{"compound": "(2×1)-reconstructed Si(100) surface with each dimer atom capped by a single Cl", "system": "etch step (*Si)2(*SiCl)SiCl + CF2(g) → (*Si)(*SiCl)SiCl-CF2-*Si (CF2 inserting into the Si-Si back bond), in-plane cell area of 1.18 nm²", "method": "rev-vdW-DF2//r2SCAN+rVV10", "remark": "not checked against measurements", "pre-reaction adsorption energy (negative = favorable) [eV]": -0.10, "energy of the product state with respect to the non-interacting reactants [eV]": -1.35}